phonons alone in r2SCAN, at 300 K predicts that YInSn2 [P4/mmm] has a r2SCAN electron mean free path at room temperature of 7.9 nm. phonons alone in r2SCAN, at 300 K predicts that Sc2AsTe [#194] has a r2SCAN electron mean free path at room temperature of 7.5 nm. phonons alone in r2SCAN, at 300 K predicts that Ga2Cu3La [#65] has a r2SCAN electron mean free path at room temperature of 7.9 nm. phonons alone in r2SCAN, at 300 K predicts that IrSn2 [Fm-3m] has a r2SCAN electron mean free path at room temperature of 8.5 nm. phonons alone in r2SCAN, at 300 K gives AuLiNa [#74] a r2SCAN electron mean free path at room temperature of 17.4 nm. phonons alone in r2SCAN, at 300 K predicts that PdLiH2 [#166] has a r2SCAN electron mean free path at room temperature of 59.9 nm. phonons alone in r2SCAN, at 300 K gives Heusler AlTaNi2 a r2SCAN electron mean free path at room temperature of 2.2 nm. phonons alone in r2SCAN, at 300 K gives Ti2SnB2 [P-6m2] a r2SCAN electron mean free path at room temperature of 17.5 nm. phonons alone in r2SCAN, at 300 K gives CaZnSn [P63mc] a r2SCAN electron mean free path at room temperature of 34.0 nm. phonons alone in r2SCAN, at 300 K predicts that Ti2HfB4 [#71] has a r2SCAN electron mean free path at room temperature of 12.6 nm. phonons alone in r2SCAN, at 300 K gives RuTcTi2 [#123] a r2SCAN electron mean free path at room temperature of 11.9 nm. phonons alone in r2SCAN, at 300 K gives Zr2CAs [#194] a r2SCAN electron mean free path at room temperature of 3.7 nm. phonons alone in r2SCAN, at 300 K gives BeMgSi [#194] a r2SCAN electron mean free path at room temperature of 14.8 nm. phonons alone in r2SCAN, at 300 K predicts that LiCu2 [I4/mmm] has a r2SCAN electron mean free path at room temperature of 22.2 nm. phonons alone in r2SCAN, at 300 K predicts that Y2CsS3 [#164] has a r2SCAN electron mean free path at room temperature of 4.8 nm. phonons alone in r2SCAN, at 300 K gives AuBaGe [#187] a r2SCAN electron mean free path at room temperature of 2.9 nm. phonons alone in r2SCAN, at 300 K gives CoLaBN [#129] a r2SCAN electron mean free path at room temperature of 12.0 nm. phonons alone in r2SCAN, at 300 K gives Nb2CP [P63/mmc] a r2SCAN electron mean free path at room temperature of 7.3 nm. phonons alone in r2SCAN, at 300 K gives IrCa2H4 [#139] a r2SCAN electron mean free path at room temperature of 8.1 nm. phonons alone in r2SCAN, at 300 K gives Cd2Hg2LaCs [#164] a r2SCAN electron mean free path at room temperature of 3.9 nm. phonons alone in r2SCAN, at 300 K predicts that Pd2Ca2Na [#71] has a r2SCAN electron mean free path at room temperature of 24.9 nm. phonons alone in r2SCAN, at 300 K predicts that TlCa2N [#63] has a r2SCAN electron mean free path at room temperature of 3.3 nm. phonons alone in r2SCAN, at 300 K gives Sc2H2O [#164] a r2SCAN electron mean free path at room temperature of 13.8 nm. phonons alone in r2SCAN, at 300 K gives Al3ZnTi2 [#65] a r2SCAN electron mean free path at room temperature of 9.3 nm.